DFT results

formula, space group, case, theory, remark, result
AlN, -, "hydrogen replacing nitrogen (H_N), defect charge -1, spin moment 1 μB, off-center H in a vacancy-interstitial-like configuration, scattering by free carriers excluded, direction-averaged", HSE06 (partly with r²SCAN force constants) + T-matrix and Boltzmann transport, "the same calculation in r2SCAN missed its lab check on dopants that give free carriers; the defect's scattering is probably a little low; leaves out scattering by the defect's spin or reorientation; the change in the bonds probably reaches beyond the atoms calculated; from a small supercell, whose images affect the defect strongly; rough, as a distortion around the defect is nearly unstable", critical defect concentration for a 10% drop in κL at room temperature 2.1e+18 cm⁻³; critical defect concentration for a 50% drop in κL at room temperature 3.3e+19 cm⁻³
GaInO4Zn, R3m, "tin replacing indium (Sn_In), ordered structure, charge state +1, phonon-carrier scattering neglected, directionally averaged", HSE06 (partly with r²SCAN force constants) + T-matrix and Boltzmann transport, "the same calculation in r2SCAN missed its lab check on dopants that give free carriers; the defect's scattering is probably a little low; the real, disordered material conducts heat much less well", critical defect concentration for a 10% drop in κL at room temperature 4.8e+20 cm⁻³
4H-SiC, P63mc, "interstitial N, 4H polytype, neutral, 1 unpaired electron, averaged over directions", r²SCAN + T-matrix and Boltzmann transport, this method missed its lab check; leaves out scattering by the defect's spin or reorientation, critical defect concentration for a 10% drop in κL at room temperature 7.3e+18 cm⁻³; critical defect concentration for a 50% drop in κL at room temperature 1.4e+20 cm⁻³
diamond cubic Si, Fd-3m, "interstitial Zn, neutral", r²SCAN + T-matrix and Boltzmann transport, this method missed its lab check, critical defect concentration for a 10% drop in κL at room temperature 3.5e+18 cm⁻³; critical defect concentration for a 50% drop in κL at room temperature 7.9e+19 cm⁻³